Task: estimate the r2SCAN on r2SCAN+rVV10 geometries result for a C atom (in C4H10AlO; bonded to 3 H and Al) of the adsorbed product of the step O-H* + AlMe2(OiPr) → O-AlMe(OiPr)* + CH4 on hydroxylated α-cristobalite SiO<sub>2</sub>(101) (single silanols, 4.9 OH/nm²) (areal coverage of 0.61 per square nanometer) (remark: the product may have lower forms).
Answer: Bader charge of C (ground state) -0.74 e, Bader charge of C (with the core hole, counting its charge) -1.36 e and adsorbate's gain of Bader electrons with the core hole (which overstates the charge transfer) 0.09

Task: estimate the r2SCAN on r2SCAN+rVV10 geometries result for a C atom (bonded to 3 H and C; one of 2 alike) of intact adsorbed acetylacetone (enol) on amorphous Al<sub>2</sub>O<sub>3</sub> with 7.2 F atoms/nm² (areal coverage of 0.90 per square nanometer) (remark: one small patch, and a learned potential made the glass; the surface is metastable, as it has a lower form).
Answer: Bader charge of C (ground state) -0.02 e, Bader charge of C (with the core hole, counting its charge) -1.11 e, adsorbate's gain of Bader electrons with the core hole (which overstates the charge transfer) 0.06 and range of the initial-state C 1s shifts over the like atoms (highest less lowest) 0.24 eV